Simulation summary

* diffusion of Mg in the plane of the coincidence interface of Rh(111) with Si-terminated 3C-SiC(111), domain-matched at 4:3 surface unit cells, 30° twist, SiC carrying strains of 0.7% and 0.7%: PBEsol (remark: the same calculation in r2SCAN missed its lab check; an idealized interface) migration energy of the Mg–vacancy pair on Rh sites along [-101] 1.92 eV, migration energy of the Mg–vacancy pair on Rh sites along [1-21] 1.92 eV